bare Ru(0001), surface Ru atom (bonded to 9 Ru, and to Cl and Al of the adsorbate; level with the adsorbate-free surface's top heavy atom; one of 2 alike) beside intact adsorbed AlMeCl2, coverage 0.99 per nm² | r²SCAN ΔSCF on r²SCAN+rVV10 geometries (remark: its lab check passed, but had no case like this; at best metastable, as a reacted form is lower) | Ru 3d5/2 binding energy (referenced to the Fermi level, calibrated to one measured line) 279.77 eV | Ru 3d5/2 core-level shift with respect to the substrate line -0.22 eV | Ru 3d5/2 XPS shift due to initial-state effects, measured from the substrate's own peak -0.18 eV | final-state component of the Ru 3d5/2 CLS (referenced to the substrate line) -0.04 eV